crystal	space group	case	method	result
trigonal MnCoGa	P-3m1	-	r2SCAN meta-GGA	net magnetic moment μ 0.0 μB per atom
tetragonal PbMg3Zn12Te16	I-4m2	-	HSEsol	computed band gap 1.1 eV
monoclinic Fe3CoB4	Pm	-	r2SCAN meta-GGA	formation energy from the elements -0.2 eV/atom
hexagonal NdMgGa	P-62m	(0001) surface plane	r2SCAN meta-GGA	specific surface energy 1.3 J m-2
FeB-type TiSi	-	(210) surface plane	BEEF-vdW, on RPBE's structures	OH adsorption energy (BEEF-vdW) -0.84 eV; Cl adsorption energy (BEEF-vdW) -1.35 eV; BEEF-vdW adsorption energy difference E_ads(Cl) − E_ads(OH) -0.51 eV
tetragonal Ba3V2O7	I4/mmm	-	HSE06 hybrid DFT	computed Eg^dir 1.80 eV
monoclinic Sr4V4O11	Pm	-	HSE06 hybrid DFT	computed Eg^dir 1.28 eV
orthorhombic YAl	Cmcm	-	r2SCAN meta-GGA	mean atomic volume 26 A^3/atom
monoclinic W4B3	C2/m	(111) surface plane	r2SCAN meta-GGA	specific surface energy 2.5 J m-2
monoclinic Pd3Sn4	C2/m	element: Sn	r2SCAN, calibrated	tin-119 chemical isomer shift 2.07 mm/s
rhombohedral Sr3PaO6	R-3	-	r2SCAN meta-GGA	mean atomic volume 18 A^3/atom
rhombohedral Ti2TaMo2	R-3m	(11-26) surface plane	r2SCAN meta-GGA	specific surface energy 2.7 J m-2
orthorhombic ZnSnAsP	I212121	-	DD-r2SCANH with spin-orbit coupling	DD-r2SCANH minimum direct gap minus fundamental gap 0.00 eV
BaGdO2	R-3m	interstitial Si	r2SCAN meta-GGA	difference in total cell magnetic moment (with minus without one interstitial Si atom) 0.45 μB
tetragonal CaNi4Ga2	P42/mnm	-	r2SCAN meta-GGA	net magnetic moment μ 0.0 μB per atom
rhombohedral HoBiTe3	R3m	-	r2SCAN+rVV10	mean atomic volume 34 A^3/atom